First-principles data

Calculations on RbRu₂Ge₂ (No. 70) ((100) biaxial strain, ε = -2%) with GGA-PBE yield a lattice constant a of 6.971 Å, a lattice constant b of 10.42 Å, a lattice constant c of 12.12 Å, a density of 6.533 g/cm³, a mean distance to the nearest neighbour of 2.589 Å and a shortest distance from Ru to its first shell of neighbours of 2.406 Å.

With GGA-PBEsol, we obtain for PbSrZr2O6 (Amm2) (remark: doubtful) a hole mass (harmonic mean over directions) of 1.808 m_e.